First-principles data

When a t-ZrO2 (001) slab in vacuum (P42/nmc, 6 cation layers) (HF adsorbed on both surfaces at 2 per 26 Å² each, indexed to lattice parameters 3.6, 3.6 and 5.2 Å) is calculated with one-shot HSE06 on r2SCAN+rVV10 orbitals and geometries (remark: not checked against measurements; the bare film is only metastable; it may have no barrier to the lower form; only metastable), the energy change from the bare film (per HF taken up, negative if favorable) is -1.391 eV. We ran harmonic transition-state theory on RPBE//rev-vdW-DF2 on the reaction SiH3N(CH3)2* → N(CH3)2* + SiH3* on Si-terminated IrSi(011) (axes b < a < c) precovered with 7.6 Cl per nm² (A = 1.57 nm²) (remark: the layer rearranges into a higher form than its reference, and a lower one may exist; may be too fast, as any rise to the separated fragments isn't counted) and found that its log10 of the reaction probability per collision from the gas (300 °C, if the layer doesn't block it) is -39.4. When an O atom (bonded to 3 Ga at 1.86 to 1.90 Å) (the highest in coupling of 3 such) in amorphous Ga-Zn oxide (Ga:Zn = 5:1) (defect-free, quenched sample 7) is calculated with r2SCAN (remark: such values missed their lab check; a learned potential made the glass), the quadrupole coupling C_Q of ¹⁷O is 6.27 MHz and the field-gradient asymmetry η is 0.52. When a nearest-neighbor Lu_Hf–V_O pair in monoclinic HfO2 (O site, CN = 3 (Hf), d_avg = 2.08 Å, M = 1 μB (q = 0), 0 μB (q = -1)) is calculated with HSE06 (remark: such barriers missed their lab check, and real ones can be far lower), the classical capture barrier from the configuration-coordinate curves (electron capture at charge 0) is 0.02 eV and the Marcus capture barrier (electron capture at charge 0) is 0.01 eV. When the reaction O-H* + Ga(tBu)3 → O-Ga(tBu)2* + isobutane (first ligand exchange) on hydroxylated β-Ga2O3(010) with 5.8 terminal and 5.8 bridging OH/nm² (surface supercell of 1.37 nm²) is calculated with r2SCAN+rVV10, the length of the new Ga-O bond in the product is 1.88 Å. When gaseous YCp2(SH) (name: bis(cyclopentadienyl)(sulfanyl)yttrium) is calculated with binary-encounter-Bethe (BEB) theory on G0W0 levels//ωB97X-D3(BJ) (remark: not checked against measurements), the electron-impact ionization rate coefficient (Maxwellian electrons, kT = 2 eV) is 1.7e-15 m³/s, the electron-impact ionization rate coefficient (Maxwellian electrons, kT = 3 eV) is 1.1e-14 m³/s, the electron-impact ionization rate coefficient (Maxwellian electrons, kT = 5 eV) is 5.9e-14 m³/s and the electron-impact ionization rate coefficient (Maxwellian electrons, kT = 10 eV) is 2.6e-13 m³/s. When a nearest-neighbor O_C–Sc_Si pair in 4H-SiC in P63mc, No. 186 (ground-state structure at each charge state q) is calculated with HSE06 (remark: not checked against measurements), the relaxation volume (charge 0) is 9.8 Å³, the slope of the formation energy with tensile biaxial strain in the (001) plane (charge 0) is -299 meV/%, the slope of the formation energy with tensile strain under uniaxial stress along [100] (charge 0, minimum over orientations) is -181 meV/% and the slope of the formation energy with tensile strain under uniaxial stress along [100] (charge 0, maximum over orientations) is -66 meV/%. We ran HSE06 ΔSCF on r2SCAN+rVV10 geometries on a surface Al atom (bonded to 3 O, and to F of the adsorbate; 0.3 Å above the adsorbate-free surface's top heavy atom; one of 3 alike) beside intact adsorbed TiF4 on clean (0001) face of Al2O3 in the alpha phase (at a coverage of 0.73/nm²) (remark: its lab check passed, but had no case like this; partly dissociated, with a bond stretched by over 18%; its calibration, in a metal, may not carry over) and found that its core-level Al 2p3/2 binding energy (from the vacuum level of the adsorbate-free surface, calibrated to one measured line) is 79.11 eV. When SiCl adsorbed on Ni-terminated δ-Ni2Si(100) (axes b < a < c) precovered with 9.6 SiCl per nm² (A = 1.05 nm²) is calculated with rev-vdW-DF2 (remark: the surface itself rearranges; the layer rearranges into a higher form than its reference, and a lower one may exist; an adsorbed state may be short-lived), the net Bader charge on the adsorbate is 0.41 e, the work function change on adsorption is -0.19 eV and the highest harmonic wavenumber of the adsorbate is 535 cm-1. We ran TASK on r2SCAN geometries on GaP (F-43m) with S on 1.56% of the P sites (3.9×10²⁰ cm⁻³) (periodic array of neutral dopants, at the undoped r2SCAN lattice, no spin-orbit coupling) (remark: not checked against measurements) and found that its band velocity relative to the undoped band's (corrected for the array's band folding, at the Fermi surface) is 0.99, its spectral weight kept by the unfolded band (at the Fermi surface) is 86 %, its share of the band on S (at the Fermi surface) is 3.1 % and its share of the band on the replaced atom before doping (at the Fermi surface) is 0.6 %. We ran r2SCAN-D4//ωB97X-D3(BJ) on the gas-phase reaction Ru(EtCp)(dmpd) + Si(NH2)4 → Ru(dmpd)(NH2) + Si(NH2)3(cyclo[C(CH2CH3)CHCHCHCH]) (second reactant: a molecular model of an amino group; surface modeled: silicon nitride; dmpd: 2,4-dimethylpentadienyl) (remark: not checked against measurements; another of the model's groups binds in the highest saddle, which may lie too low; a lower saddle may exist) and found that its transition-state enthalpy at 298 K (relative to the separated reactants, singlet path, step 2 of 2) is 200.8 kJ/mol. When an O atom (bonded to 4 Hf at 2.08 to 2.20 Å; 2.7 Å from the defect's centre; 5.2 Å into the monoclinic HfO2 from the interface) at an O vacancy (charge -2; 5.9 Å into the monoclinic HfO2 from the interface) in a stack of amorphous SiO2 with a monoclinic HfO2(001) overlayer is calculated with HSE06 ΔSCF (remark: atoms' shifts narrowly missed their lab check; one small model of the interface), the core-level O 1s binding-energy shift (relative to the mean line inside the monoclinic HfO2 without the defect) is -0.32 eV. When Bi on Li's site in ferroelectric LiTaO3 in R3c is calculated with r2SCAN, the Bader charge of the Bi atom (defect charge +4) is 2.60 e and the Bader charge of the Bi atom (defect charge +2) is 2.02 e. When one Zr atom on suspended single-layer 1H-MoSe2 with two adjacent Se2 double vacancies, each an empty column (adsorbed state, 77-atom supercell of the sheet) is calculated with HSE06+rVV10 on r2SCAN+rVV10 geometries, the highest filled level relative to the vacuum (on the atom's side) is -5.29 eV and the lowest empty level relative to the vacuum (on the atom's side) is -4.45 eV. When Fe_Ta in B-Ta2O5 in C2/c, No. 15 is calculated with r2SCAN with HSE06 band edges (remark: a charge may not be stable; this method missed its lab check on levels), the zero phonon line (electron capture at charge -1) is 3.12 eV, the relaxation energy (electron capture at charge -1) is 1.26 eV, the mean phonon energy (electron capture at charge -1) is 83 meV, the lower bound on the Huang Rhys factor (electron capture at charge -1) is 15.2, the classical barrier to nonradiative capture (electron capture at charge -1) is 0.69 eV and the emission width at 300 K (electron capture at charge -1) is 0.79 eV. When Y_C in C in Fd-3m, No. 227 (charge 0, spin 1/2, about Cs symmetry, nucleus: C with 4 C at 1.51 to 1.56 Å, 2.2 Å from the atom with the most spin, mean of 2 alike) is calculated with DD-PBE0 on HSE06 geometries, the isotropic ¹³C hyperfine coupling a is 25.3 MHz, the axial ¹³C hyperfine coupling b (A∥ = a + 2b) is 2.63 MHz and the net spin on the atom (in its Voronoi cell) is 0.022 electrons. We ran PBEsol on r2SCAN geometries on an Al atom inserted into amorphous Ru50Ti50 (geometry-optimized from the largest cavities, site average) (remark: not checked against measurements; a learned potential made the glass) and found that its solution energy (against bulk Al) is -0.63 eV and its solution energy at the easiest hop's saddle (against bulk Al) is 0.72 eV. We ran HISS on interstitial O in amorphous In-Ga-Zn oxide (In:Ga:Zn = 2:1:2) (at a site where it rests at charge 0 as a peroxide ion, with O bonded to Ga at 1.97 Å, In at 2.24 Å, and O bonded to Zn at 1.98 Å, Zn at 2.00 Å, Zn at 2.43 Å, Fermi level at the conduction band minimum, against ½O2) (remark: a learned potential made the glass; not checked against measurements, and a related check on crystals missed; one site in one model; includes a lasting rearrangement of the glass) and found that its formation energy (charge 0) is 0.81 eV. We ran HSE06 on a Ge vacancy near the interface of pseudomorphic Ge on Si(001) (2.2 Å into the Ge from interface 1, at a site bonded to 4 Ge) (remark: one site in one model) and found that its net spin moment (charge state -1) is 1 μB, its shortest distance across the vacancy, Ge-Ge (charge state -1) is 2.78 Å and its largest Hirshfeld spin of one atom, on Ge (charge state -1) is 0.17 μB. When CO2 adsorbed on a freestanding MoS2 monolayer with one S vacancy per 16 top-layer S sites (not dissociated, surface concentration 0.72E14 cm-2) is calculated with rev-vdW-DF2//r2SCAN+rVV10 (remark: not checked against measurements), the adsorption energy (negative if bound) is -0.17 eV. We ran r2SCAN on O on N's site next to interstitial H in BN in F-43m (charge 0, C3v symmetry, atom: the defect's O, with 3 B as neighbours) and found that its on-site force constant (stiffest axis, with all other atoms held) is 28.3 eV/Å², its on-site force constant (middle axis, with all other atoms held) is 27.6 eV/Å² and its on-site force constant (softest axis, with all other atoms held) is 21.0 eV/Å². We ran LAK on r2SCAN geometries on a Ga atom (bonded to 5 O; 3.63 Å from the defect) at an O vacancy holding one H (charge -1; as H on metal; the missing O was bonded to 3 Ga; nearest metals Ga at 2.0 Å, Ga at 2.0 Å, Ga at 2.6 Å, In at 3.2 Å and Ga at 3.3 Å) in amorphous indium gallium oxide with an atomic In:Ga ratio of 1:2 (remark: such values missed their lab check; a learned potential made the glass; metals trap two of the electrons, and in HSE06 such forms are almost never as stable as charge +1) and found that its quadrupole coupling C_Q of ⁷¹Ga is -19.5 MHz. We ran HSE06 on a nearest-neighbor Hf_Y–O_i pair in C-type Y2O3 (charge 0, spin 1/2, on the Y site with 6 O at a mean 2.28 Å, about C1 symmetry, nucleus: Y with 7 O at 2.23 to 2.52 Å, 2.52 Å from the atom with the most spin) (remark: this charge is never the stable one) and found that its net spin on the atom (in its Voronoi cell) is 0.005 electrons, its net p spin on the atom (in its PAW sphere) is 0.005 electrons, its net d spin on the atom (in its PAW sphere) is 0.004 electrons and its net f spin on the atom (in its PAW sphere) is 0.002 electrons. We ran PBEsol ΔSCF on HSE06 geometries on an Al atom (bonded to 3 O at 1.72 to 1.87 Å and 1 N at 1.82 Å; bonded to the added N; 2.0 Å into the amorphous Al2O3 from the interface) at an O vacancy with added N (charge -1; 1.8 Å into the amorphous Al2O3 from the interface) in a stack of a-Al2O3 on a-InGaZnO4 (remark: atoms' shifts narrowly missed their lab check; one small model of the interface; the frozen core made Al's shifts 12% off in test molecules) and found that its core-level Al 2p binding-energy shift (relative to the same atom without the defect) is -1.00 eV, its initial-state part of the Al 2p shift (relative to the same atom without the defect) is -0.85 eV and its final-state (screening) part of the Al 2p shift (relative to the same atom without the defect) is -0.15 eV. When rock-salt MgO with 1 Al for Mg and 1 Li for Mg in 16 formula units (lowest arrangement found, stress-free, space group I4/mmm, pseudocubic axes a ≤ b ≤ c) is calculated with PBEsol on r2SCAN+rVV10 geometries (remark: not checked against measurements), the mean Born effective charge of Mg along a is 1.96 e, the mean Born effective charge of Mg along b is 1.96 e, the mean Born effective charge of Mg along c is 1.96 e, the mean Born effective charge of Li along a is 1.09 e, the mean Born effective charge of Li along b is 1.09 e and the mean Born effective charge of Li along c is 1.11 e. When Sn_P in gallium aluminum phosphide (GaAl3P4) in P-43m, No. 215 (alloy with ordered site occupancies) is calculated with DD-RSH-CAM (remark: this method missed its lab check), the lowest stable charge is -1 e. When ring fragment cyclo[C(CH)CCCHCH] adsorbed on the Al-terminated Ni2Al3(10-11) facet is calculated with optB88-vdW//rev-vdW-DF2 (remark: the same calculation in rev-vdW-DF2 missed its lab check), the formation energy (against CH4(g) and H2(g)) is 6.49 eV. When a Ga atom (bonded to 4 O; 2.91 Å from the defect) at interstitial H (charge -1; as H on metal; nearest metals Ga at 1.6 Å, Zn at 1.8 Å, Ga at 2.9 Å, Ga at 3.2 Å and Zn at 3.2 Å) in amorphous gallium zinc oxide with an atomic Ga:Zn ratio of 2:1 is calculated with LAK on r2SCAN geometries (remark: such values missed their lab check; a learned potential made the glass; usually not the lowest form at this charge), the quadrupole coupling C_Q of ⁷¹Ga is -15.0 MHz. We ran r2SCAN on Pd_i at the core of the undissociated 60° dislocation in Si in Fd-3m, No. 227 (Burgers vector 1/2⟨110⟩, line along ⟨110⟩, glide plane (111), core structure: glide set, with a 5/7 ring and its core atoms paired along the line, one defect per 15.4 Å of line) (remark: this method missed its lab check; the clean dislocation would itself be charged) and found that its binding energy to the dislocation (positive if they attract, charge 0) is 0.98 eV. When Mn at the Ir/TaN coincidence phase boundary, (111) plane of Ir against the N-terminated (0001) plane of WC-type TaN (Γ = 1/1.02 atoms/nm², 16:13 interface supercell, twisted by 13.9°, TaN lattice strained 2.7% and 2.7%) is calculated with r2SCAN (remark: not checked against measurements; an idealized interface, with no sites tried inside the TaN; the fracture surfaces are metastable), the free-surface segregation energy from a substitutional site in bulk Ir (negative if bound) (solute on the TaN fracture surface) is -0.49 eV. When the (33-61) twin boundary in WC-type WC is calculated with PBEsol+SOC + Landauer transport (remark: the same calculation in r2SCAN missed its lab check on pure metals' clean boundaries), the specific resistance is 9.98 fΩ m², the mean electron reflection probability is 73.2 % and the Landauer conductance per area is 0.07331 ×10¹⁵ S/m². We ran PW6B95-D3(BJ)//ωB97X-D3(BJ) on the gas-phase protolysis ScCp2Cl + CH3OH → Sc(CH3O)CpCl + CpH (remark: the same calculation in ωB97M-V missed its lab check on activation energies; the saddle lies below the separated products) and found that its activation enthalpy at 298 K (from separated reactants, singlet path) is 29.9 kJ/mol.